Relaxed structures from a DFT study of Mg on In's site in InAl3As4 (P-43m)

They can include metastable forms and reference structures, such as a clean host or a free molecule. Learned potentials proposed many of the starting structures, and made any amorphous part.

A periodic cell (Al18As24In5Mg, charge -1), relaxed in r2SCAN:
48
Lattice="-5.7807 -5.7807 5.7807 -5.7807 5.7807 5.7807 -5.7807 0 -11.5614" pbc="T T T"
As -7.285 1.503 -7.304
Al -8.687 -2.905 -5.759
In -5.779 0.002 -5.798
Al -8.687 2.902 -5.821
As -10.087 -4.3 -4.309
As -7.28 -1.499 -4.279
As -10.055 1.516 -4.28
Al -11.538 -2.904 -2.915
Al -5.777 -2.881 -2.885
Al -8.675 0.006 -2.898
Al -2.866 0.034 -2.877
Al -11.591 2.902 -2.908
As -7.285 -4.273 -1.503
As -10.059 -1.497 -1.508
As -4.256 -1.504 -1.51
As -13.077 1.504 -1.508
As -7.282 1.507 -1.508
As -10.051 4.273 -1.52
Al -8.671 -2.88 -0.002
In -11.575 0 0
In -5.764 0.003 -0.003
Al -8.67 2.898 -0.002
As -10.058 -4.274 1.497
As -13.084 -1.508 1.504
As -7.279 -1.497 1.501
As -10.058 1.508 1.504
As -4.259 1.504 1.504
As -7.287 4.272 1.513
Al -11.563 -2.881 2.88
Al -5.799 -2.906 2.907
Al -14.473 0.033 2.869
Al -8.667 0.005 2.891
Al -2.868 -0.036 2.868
Al -5.746 2.903 2.902
As -7.251 -4.301 4.302
As -10.06 -1.5 4.274
As -4.273 -1.509 4.274
As -7.284 1.515 4.271
As -4.313 4.306 4.308
Mg -5.78 -5.772 5.779
Al -8.651 -2.906 5.753
In -11.561 0.004 5.79
In -5.78 -0.003 5.778
Al -8.652 2.902 5.81
As -7.246 4.303 7.246
As -7.287 -1.509 7.282
As -10.052 1.503 7.295
Al -8.688 -0.033 8.687

A periodic cell (Al36As48In11Mg, charge -1), relaxed in r2SCAN:
96
Lattice="5.7807 11.5614 5.7807 5.7807 5.7807 -11.5614 -5.7807 11.5614 -5.7807" pbc="T T T"
As 1.501 15.837 -13.075
In -0.001 11.566 -11.568
Al 2.885 14.454 -11.568
In 0 17.351 -11.575
Al 2.893 20.235 -11.564
As 4.28 10.047 -10.062
As 1.511 13.067 -10.053
As -1.499 15.838 -10.065
As 4.283 15.834 -10.064
As 1.512 18.849 -10.054
As 4.279 21.622 -10.06
Al 5.809 8.649 -8.694
Al 2.895 11.546 -8.677
Al -0.005 14.444 -8.67
Al 5.791 14.455 -8.666
Al 2.893 17.331 -8.674
Al 0.001 20.23 -8.671
Al 5.788 20.235 -8.675
Al 2.888 23.116 -8.666
Al 5.752 26.032 -8.692
As 4.268 7.289 -7.305
As 1.499 10.057 -7.282
As 7.283 10.057 -7.286
As -1.523 13.07 -7.295
As 4.27 13.07 -7.295
As 1.501 15.835 -7.286
As 7.294 15.838 -7.281
As 4.273 18.85 -7.298
As 1.502 21.613 -7.279
As 7.288 21.617 -7.283
As 4.269 24.632 -7.29
Al 2.893 8.663 -5.786
In -0.012 11.571 -5.783
In 5.784 11.568 -5.782
Al -2.912 14.429 -5.753
Al 2.891 14.449 -5.78
In 0 17.349 -5.779
In 5.791 17.35 -5.783
Al 2.898 20.227 -5.776
Al 8.694 20.209 -5.807
Al 8.692 14.471 -5.749
As 1.509 7.286 -4.272
As -1.511 10.057 -4.282
As 4.278 10.055 -4.282
As -4.303 13.041 -4.303
As 1.508 13.068 -4.27
As 7.288 13.065 -4.271
As -1.503 15.838 -4.281
As 4.285 15.833 -4.281
As 10.087 15.864 -4.307
As 1.511 18.846 -4.274
As 7.303 18.844 -4.273
As 4.284 21.618 -4.28
Al 2.886 5.766 -2.888
Al -0.006 8.673 -2.897
Al -2.914 11.582 -2.916
Al 2.888 11.551 -2.889
Al 5.786 14.447 -2.884
Al -0.002 14.454 -2.888
Al -2.881 17.338 -2.882
Al 2.897 17.335 -2.894
Al 8.692 17.302 -2.912
Al 5.787 20.223 -2.899
Al 0.032 20.252 -2.871
Al 2.871 23.083 -2.871
As 1.503 4.266 -1.502
As -1.513 7.287 -1.514
As 4.267 7.289 -1.512
As 1.5 10.053 -1.5
As -1.514 13.068 -1.515
As 4.264 13.069 -1.509
As 1.504 15.841 -1.504
As 7.284 15.837 -1.499
As -1.509 18.865 -1.51
As 4.273 18.851 -1.513
As 1.476 21.644 -1.477
Mg 0 0.001 -0.002
In -0.001 5.779 -0.002
Al 2.896 8.674 0.009
In -0.001 11.576 -0.002
In 5.78 11.569 0.008
Al 8.664 14.442 0.005
Al 2.888 14.454 0.006
In 5.777 17.347 -0.003
In -0.001 17.36 -0.003
Al 2.871 20.251 -0.03
As 1.511 7.283 1.51
As 4.282 10.058 1.511
As 1.512 13.063 1.511
As 7.29 13.063 1.521
As 4.28 15.837 1.505
As 1.507 18.86 1.505
Al 2.916 11.582 2.915
Al 5.755 14.429 2.912
Al 2.882 17.337 2.88
As 4.302 13.042 4.3

A periodic cell (Al18As24In5Mg, charge -1), relaxed in HSE06:
48
Lattice="-5.7807 -5.7807 5.7807 -5.7807 5.7807 5.7807 -5.7807 0 -11.5614" pbc="T T T"
As -7.284 1.502 -7.296
Al -8.691 -2.906 -5.76
In -5.777 0.002 -5.797
Al -8.689 2.901 -5.816
As -10.082 -4.298 -4.303
As -7.281 -1.498 -4.283
As -10.057 1.509 -4.282
Al -11.541 -2.907 -2.915
Al -5.778 -2.879 -2.887
Al -8.672 0.007 -2.897
Al -2.87 0.031 -2.876
Al -11.591 2.899 -2.91
As -7.282 -4.273 -1.502
As -10.061 -1.498 -1.508
As -4.258 -1.507 -1.507
As -13.074 1.504 -1.504
As -7.282 1.508 -1.505
As -10.054 4.272 -1.519
Al -8.669 -2.879 -0.003
In -11.572 0.001 -0.003
In -5.765 0 -0.007
Al -8.67 2.901 -0.001
As -10.057 -4.272 1.497
As -13.08 -1.503 1.5
As -7.279 -1.496 1.501
As -10.059 1.507 1.501
As -4.266 1.504 1.496
As -7.284 4.276 1.512
Al -11.565 -2.881 2.881
Al -5.8 -2.905 2.909
Al -14.47 0.031 2.871
Al -8.666 0.007 2.892
Al -2.872 -0.027 2.868
Al -5.749 2.901 2.902
As -7.258 -4.298 4.297
As -10.057 -1.501 4.274
As -4.271 -1.505 4.272
As -7.282 1.512 4.276
As -4.303 4.299 4.299
Mg -5.779 -5.779 5.777
Al -8.648 -2.905 5.755
In -11.559 0.001 5.788
In -5.778 -0.006 5.775
Al -8.651 2.901 5.812
As -7.284 -1.503 7.282
As -10.057 1.503 7.291
As -7.255 4.3 7.256
Al -8.688 -0.027 8.686

A periodic cell (Al18As24In5Mg, net moment 1 μB), relaxed in HSE06 with forces of up to 0.16 eV/Å left:
48
Lattice="-5.7807 -5.7807 5.7807 -5.7807 5.7807 5.7807 -5.7807 0 -11.5614" pbc="T T T"
Al -8.642 -0.038 -8.696
As -7.281 1.493 -7.293
Al -8.661 -2.888 -5.806
In -5.76 -0.004 -5.792
Al -8.685 2.89 -5.819
As -10.046 -4.241 -4.283
As -7.278 -1.5 -4.287
As -10.053 1.509 -4.288
Al -11.575 -2.889 -2.903
Al -8.668 0.005 -2.908
Al -2.855 -0.006 -2.874
Al -11.584 2.893 -2.921
As -7.295 -4.27 -1.529
As -15.853 -1.481 -1.482
As -10.05 -1.501 -1.52
As -4.26 -1.517 -1.509
As -13.07 1.494 -1.528
As -7.272 1.501 -1.506
As -10.057 4.261 -1.517
Al -8.664 -2.881 -0.009
In -11.569 -0.002 -0.017
In -5.751 0.001 -0.011
Al -8.664 2.887 -0.009
As -10.037 -4.272 1.505
As -13.062 -1.518 1.481
As -7.272 -1.494 1.493
As -10.056 1.5 1.486
As -4.257 1.5 1.505
As -7.275 4.268 1.5
Al -11.56 -2.891 2.879
Al -5.773 -2.893 2.883
Al -14.466 -0.026 2.859
Al -8.66 0.004 2.885
Al -11.55 2.892 2.878
Al -5.748 2.896 2.901
As -7.263 -4.252 4.286
As -10.054 -1.5 4.262
As -4.272 -1.498 4.264
As -7.28 1.512 4.267
Al -8.664 -2.89 5.772
In -11.565 -0.008 5.769
In -5.774 0.003 5.766
Al -8.642 2.895 5.803
Mg -5.772 5.765 5.769
As -7.249 4.302 7.248
As -7.281 -1.492 7.269
As -10.056 1.498 7.273
Al -8.689 -0.037 8.673

A periodic cell (Al18As24In5Mg, charge -1), relaxed in DD-RSH-CAM:
48
Lattice="-5.7807 -5.7807 5.7807 -5.7807 5.7807 5.7807 -5.7807 0 -11.5614" pbc="T T T"
As -7.285 1.503 -7.304
Al -8.687 -2.905 -5.759
In -5.779 0.002 -5.798
Al -8.687 2.902 -5.821
As -10.087 -4.3 -4.309
As -7.28 -1.499 -4.279
As -10.055 1.516 -4.28
Al -11.538 -2.904 -2.915
Al -5.777 -2.881 -2.885
Al -8.675 0.006 -2.898
Al -2.866 0.034 -2.877
Al -11.591 2.902 -2.908
As -7.285 -4.273 -1.503
As -10.059 -1.497 -1.508
As -4.256 -1.504 -1.51
As -13.077 1.504 -1.508
As -7.282 1.507 -1.508
As -10.051 4.273 -1.52
Al -8.671 -2.88 -0.002
In -11.575 0 0
In -5.764 0.003 -0.003
Al -8.67 2.898 -0.002
As -10.058 -4.274 1.497
As -13.084 -1.508 1.504
As -7.279 -1.497 1.501
As -10.058 1.508 1.504
As -4.259 1.504 1.504
As -7.287 4.272 1.513
Al -11.563 -2.881 2.88
Al -5.799 -2.906 2.907
Al -14.473 0.033 2.869
Al -8.667 0.005 2.891
Al -2.868 -0.036 2.868
Al -5.746 2.903 2.902
As -7.251 -4.301 4.302
As -10.06 -1.5 4.274
As -4.273 -1.509 4.274
As -7.284 1.515 4.271
As -4.313 4.306 4.308
Mg -5.78 -5.772 5.779
Al -8.651 -2.906 5.753
In -11.561 0.004 5.79
In -5.78 -0.003 5.778
Al -8.652 2.902 5.81
As -7.246 4.303 7.246
As -7.287 -1.509 7.282
As -10.052 1.503 7.295
Al -8.688 -0.033 8.687

A periodic cell (Al18As24In5Mg, net moment 1 μB), relaxed in DD-RSH-CAM with forces of up to 0.13 eV/Å left:
48
Lattice="-5.7807 -5.7807 5.7807 -5.7807 5.7807 5.7807 -5.7807 0 -11.5614" pbc="T T T"
Al -8.641 -0.039 -8.697
As -7.282 1.494 -7.293
Al -8.662 -2.889 -5.806
In -5.76 -0.003 -5.792
Al -8.687 2.891 -5.82
As -10.048 -4.244 -4.285
As -7.28 -1.501 -4.287
As -10.052 1.51 -4.288
Al -11.575 -2.89 -2.904
Al -8.668 0.004 -2.908
Al -2.854 -0.008 -2.873
Al -11.584 2.894 -2.922
As -7.297 -4.27 -1.53
As -15.857 -1.478 -1.478
As -10.05 -1.503 -1.522
As -4.259 -1.519 -1.51
As -13.071 1.496 -1.53
As -7.272 1.501 -1.507
As -10.057 4.26 -1.518
Al -8.664 -2.88 -0.009
In -11.569 -0.002 -0.017
In -5.751 0 -0.01
Al -8.664 2.887 -0.009
As -10.035 -4.271 1.507
As -13.063 -1.518 1.482
As -7.273 -1.495 1.494
As -10.056 1.5 1.487
As -4.256 1.501 1.507
As -7.275 4.267 1.5
Al -11.559 -2.891 2.879
Al -5.771 -2.894 2.884
Al -14.467 -0.026 2.859
Al -8.66 0.003 2.885
Al -11.55 2.892 2.878
Al -5.748 2.897 2.902
As -7.262 -4.254 4.286
As -10.052 -1.502 4.262
As -4.27 -1.498 4.262
As -7.28 1.513 4.267
Al -8.663 -2.891 5.773
In -11.565 -0.008 5.768
In -5.774 0.003 5.766
Al -8.641 2.896 5.804
Mg -5.772 5.769 5.77
As -7.245 4.305 7.244
As -7.282 -1.492 7.271
As -10.054 1.498 7.273
Al -8.69 -0.037 8.674
